DFT results

Task: estimate the HSE06 hybrid DFT result for a Ta substitutional on Si in zircon-type hafnium silicate (each chemical potential set to the energy per atom of the pure element) (remark: an unsure finite-size correction; a hybrid suits this metal reservoir poorly; not checked against measurements).
Answer: formation energy (charge -5, Fermi level at VBM) 36.13 eV

Task: estimate the r2SCAN meta-GGA result for a Ga atom (bonded to 4 O; to 5 O without the defect; 2.18 Å from the defect) at an O vacancy with one H 2.8 Å away (charge -1; as H on metal; the missing O was bonded to 2 In, 1 Ga and 1 Zn; the metals nearest to the vacant site are In at 1.5 Å, In at 2.1 Å, Zn at 2.2 Å, Ga at 2.2 Å and Ga at 3.4 Å) in a-InGaZnO (In:Ga:Zn = 3:1:2) (remark: not checked against measurements; a learned potential made the glass; metals trap two of the electrons, and in HSE06 such forms are almost never as stable as charge +1; without the cell's charged background, about 0.2 eV higher per unit of positive charge; with the core hole its sign may differ).
Answer: Ga 1s binding energy shift without final-state effects, relative to the Ga average in the defect-free film 0.39 eV and Ga 1s binding energy shift in the initial-state approximation, relative to the same atom without the defect 0.23 eV

Q: What does LAK on r²SCAN geometries give for an O atom (of a hydroxyl; neighbours Ga at 2.09 Å (which has 6 O), In at 2.14 Å (4 O), In at 2.26 Å (6 O); H at 0.990 Å; 0.99 Å from the defect) at two interstitial H from a split H2 (charge 0; as one H on metal and a hydroxyl; the metals nearest to either H are In at 1.8 Å, Ga at 2.6 Å, In at 2.7 Å, In at 2.7 Å and In at 2.8 Å) in amorphous In-Ga-O with In:Ga = 2:1 (remark: such values missed their lab check; a learned potential made the glass)?
A: The oxygen-17 quadrupolar coupling C_Q is -4.71 MHz and the electric field gradient asymmetry parameter is 0.20.

Q: What does r²SCAN ΔSCF give for a complex of a C substitutional on Al and a Zr substitutional on Al in α-alumina in No. 167 (charge +2, atom: Zr with 6 O at 2.03 to 2.07 Å, part of the defect) (remark: such values missed their lab check, which had only other elements)?
A: The Zr 3d core-level shift with respect to Zr_Al in the +1 charge state is -0.42 eV, the initial-state term of ΔE$_{B}$(Zr 3d) (reference: Zr on the Al site, defect charge +1) is -0.50 eV and the final-state screening term in ΔE$_{B}$(Zr 3d) relative to Zr_Al(q = +1) is 0.08 eV.

Q: What does r²SCAN+rVV10 give for the reaction SiH2(g) + H* → SiH3* (insertion in a surface bond) at a surface In atom on H/InN(0001) (θ(H) = 3/4, in-plane cell area 1.30 nm²) (remark: the path's product lies well above the lowest)?
A: The interatomic distance of the newly created Si-In bond in the reaction product is 2.93 angstrom and the interatomic distance of the newly created Si-H bond in the reaction product is 1.53 angstrom.

Task: estimate the r2SCAN meta-GGA result for In at the Σ13 (431)[-111] symmetric tilt grain boundary in fcc Cu (one solute atom per 0.98 nm²) (remark: not checked against measurements).
Answer: free surface segregation energy E$_{seg}$ (bulk Cu substitutional reference, most stable site on either fracture surface, exothermic negative) -1.37 eV

Task: estimate the optB88-vdW//rev-vdW-DF2 result for SiH$_{3}$ adsorbed on the Si-terminated CoSi$_{2}$(111) surface pre-covered by 5.4 Co nm⁻² (periodic surface cell of 1.12 square nanometres) (remark: the same calculation in rev-vdW-DF2 missed its lab check on clean surfaces).
Answer: energy of formation from SiH$_{4}$(g) and H$_{2}$(g) -2.15 eV and ΔE$_{ads}$ relative to the clean surface (positive = weaker adsorption) -1.34 eV

Task: estimate the DFT (PBEsol) result for Mn at the Σ11 (332)[1-10] STGB in bcc Mo (one impurity atom per 0.93 nm²) (remark: the same calculation in r2SCAN missed its lab check).
Answer: energy change on moving the solute from a substitutional site in bulk Mo to the most stable segregation site -0.88 eV

Task: estimate the HISS result for O_i in amorphous InGaZnO$_{4}$ generated with a cooling rate of 3 K/ps (at a site where it rests at charge 0 as a peroxide ion, with O bonded to Zn at 2.08 Å, Ga at 2.20 Å, Zn at 2.21 Å, and O bonded to Ga at 1.93 Å, In at 2.20 Å) (remark: a learned potential made the glass; not checked against measurements, and a related check on crystals missed; a single hole may be bound too weakly; one site in one model; includes a lasting rearrangement of the glass).
Answer: effective U parameter (correlation energy) -0.70 eV

Q: What does LC-ωPBE-D3(BJ)/SMD//B3LYP-D4 give for the HCl-mediated splitting of the Hf–O bond in the HfF$_{3}$-OSi(OH)$_{3}$ cluster model of hafnium silicate in aqueous media (with 3 extra waters treated explicitly, 1 mol L⁻¹ preassembled etchant, metal first coordinates the incoming group) (remark: this method missed its lab check; in ωB97M-V/SMD it lies below a neighboring minimum, so is no barrier from that side; includes the metal's uptake of water; the metal may hold too few waters; forms with a further bridge, which can be much lower, were left out)?
A: The G(TS2) − G(separated reactants) for H transfer at 25 °C is -71.8 kJ mol⁻¹.

Task: estimate the PBEsol + Landauer transport result for the fcc Ir(111)/hcp Ru(0001) (7 atomic layers)/fcc Ir(111) stack (listed from the bottom up, strained by up to 0.4%, close-packed rows parallel, the two leads twinned) (remark: the same calculation in r2SCAN missed its lab check on sharp joins of pure metals; an idealized interface).
Answer: area-specific resistance 0.470 fΩ m², average reflection probability R 47.1 % and G/A (Landauer) 1.003 ×10¹⁵ S/m²

Q: What does r2SCAN meta-GGA give for an O atom (bonded to 1 In and 3 Zn; 2.63 Å from the defect) at an O vacancy with one H 2.9 Å away (charge -1; as H on metal; the missing O was bonded to 4 Zn; the metals nearest to the vacant site are Zn at 1.5 Å, Zn at 1.6 Å, Zn at 1.8 Å, Zn at 2.3 Å and Zn at 3.2 Å) in amorphous In-Zn-O with In:Zn = 1:2 (remark: not checked against measurements; a learned potential made the glass; it may ionize in a larger cell; metals trap two of the electrons, and in HSE06 such forms are almost never as stable as charge +1; without the cell's charged background, about 0.2 eV higher per unit of positive charge; with the core hole its sign may differ)?
A: The O 1s binding energy shift without final-state effects, relative to the O average in the defect-free film is -0.05 eV and the O 1s binding energy shift in the initial-state approximation, relative to the same atom without the defect is -0.07 eV.